Computed values

orthorhombic K5RbAu4BrCl in Imm2, no. 44
functional: r2SCAN+D4
hole effective mass (harmonic mean over directions): 0.271 m_0

trigonal CaSn2Se3 in P-3m1, no. 164
functional: SCAN+rVV10
hole effective mass (harmonic mean over directions): 0.158 m_0

BaBe2As2 in I4/mmm
functional: mBEEF
hole effective mass (harmonic mean over directions): 0.213 m_0

trigonal Al6P3As2Sb in P3m1, no. 156
functional: r²SCAN
hole effective mass (harmonic mean over directions): 0.292 m_0

tetragonal KN3 in P4/mmm, no. 123
functional: LDA
hole effective mass (harmonic mean over directions): 1.619 m_0

trigonal Ba3O2Se in P-3m1, no. 164
functional: r²SCAN
hole effective mass (harmonic mean over directions): 0.841 m_0

rhombohedral Mg3Zn4O7 in R3m, no. 160
functional: GGA-PBEsol
hole effective mass (harmonic mean over directions): 0.815 m_0
Hill shear modulus: 42.13 GPa
E_Hill: 114.3 GPa
C11: 211.9 GPa
C12: 104.5 GPa

rhombohedral CaSrSTe in R3m, no. 160
functional: rVV10
hole effective mass (harmonic mean over directions): 0.409 m_0

B5PAs2Sb2 in Imm2
functional: optPBE-vdW
hole effective mass (harmonic mean over directions): 0.236 m_0

tetragonal CsKPdH2 in I4mm, no. 107
functional: GGA-PBEsol
hole effective mass (harmonic mean over directions): 1.794 m_0
Hill shear modulus: 5.93 GPa
E_Hill: 15.70 GPa
C11: 28.39 GPa
C12: 13.65 GPa

rhombohedral CdHgZn2S4 in R3m, no. 160
functional: rev-vdW-DF2
hole effective mass (harmonic mean over directions): 0.279 m_0

cubic VCoSi in F-43m, no. 216
functional: EV93
remark: doubtful
hole effective mass (harmonic mean over directions): 0.727 m_0